At the r²SCAN level, the (100) surface of Hf2Ga (space group I4/mcm) (ending in Hf over Ga) shows a vertical relaxation of surface hafnium (negative towards the centre of the slab) of -0.28 angstrom.
According to r²SCAN, a (110)-oriented InPd2Pr2 surface (space group P4/mbm) (half a layer of In termination above Pr) has a vertical relaxation of surface indium (negative towards the centre of the slab) of -0.23 angstrom.
At the r²SCAN level, a (100)-oriented Ag4Sc5Si6 surface (space group Immm) (Ag4Sc5Si6 termination above Ag4Sc5Si6) shows a vertical relaxation of surface silver (negative towards the centre of the slab) of -0.07 angstrom.
According to r²SCAN, a (100)-oriented RuLaSi3 surface (space group I4mm) (RuLaSi3 termination above RuLaSi3) has a vertical relaxation of surface lanthanum (negative towards the centre of the slab) of -0.10 angstrom, a vertical relaxation of surface ruthenium (negative towards the centre of the slab) of -0.04 angstrom and a vertical relaxation of surface silicon (negative towards the centre of the slab) of -0.06 angstrom.
At the r²SCAN level, the (10-10) surface of AlB2 (space group P6/mmm) (ending in half a plane of Al over B) shows a vertical relaxation of surface aluminum (negative towards the centre of the slab) of -0.11 angstrom.
According to r²SCAN, a (10-1)-oriented RhInCa2O6 surface (space group P21/c) (O termination above O, O and Ca2InRh) has a vertical relaxation of surface oxygen (negative towards the centre of the slab) of -0.22 angstrom.
At the r²SCAN level, a (110)-oriented AuY surface (space group Cmcm) (Y termination above Au) shows a vertical relaxation of surface yttrium (negative towards the centre of the slab) of -0.24 angstrom.
According to r²SCAN, a (100)-oriented Sr4Ba5 surface (space group I4/mmm) (2 Ba termination above Sr) has a vertical relaxation of surface barium (negative towards the centre of the slab) of 0.09 angstrom.
At the r²SCAN level, a (101)-oriented MnCuLaSe3 surface (space group P21/m) (Se termination above Mn) shows a vertical relaxation of surface selenium (negative towards the centre of the slab) of -0.03 angstrom.
According to r2SCAN+rVV10, the (01-15) surface of La2Ga2Te (space group R-3m) (ending in Ga over La) has a vertical relaxation of surface gallium (negative towards the centre of the slab) of -0.08 angstrom.
According to r²SCAN, a (10-11)-oriented epsilon-titanium(II) oxide surface (O termination above Ti) has a vertical relaxation of surface oxygen (negative towards the centre of the slab) of -0.11 angstrom.
According to r²SCAN, the (110) surface of TiW (space group Fd-3m) (ending in TiW over TiW) has a vertical relaxation of surface titanium (negative towards the centre of the slab) of 0.06 angstrom and a vertical relaxation of surface tungsten (negative towards the centre of the slab) of -0.20 angstrom.
At the r²SCAN level, a (001)-oriented T′-PdLa2O4 surface (space group I4/mmm) (half a layer of PdO2 termination above La) shows a vertical relaxation of surface palladium (negative towards the centre of the slab) of 0.14 angstrom.
At the r²SCAN level, a (0001)-oriented InLaTeO6 surface (space group P312) (half a layer of La termination above 3 O) shows a vertical relaxation of surface lanthanum (negative towards the centre of the slab) of -0.62 angstrom.
According to r²SCAN, a (100)-oriented face-centered cubic lanthanum metal surface (La termination above La) has a vertical relaxation of surface lanthanum (negative towards the centre of the slab) of -0.28 angstrom.
According to r²SCAN, the (131) surface of Mg5ZnO6 (space group C2/m) (ending in Mg5ZnO6 over Mg5ZnO6) has a vertical relaxation of surface oxygen (negative towards the centre of the slab) of 0.02 angstrom, a vertical relaxation of surface magnesium (negative towards the centre of the slab) of -0.02 angstrom and a vertical relaxation of surface zinc (negative towards the centre of the slab) of -0.03 angstrom.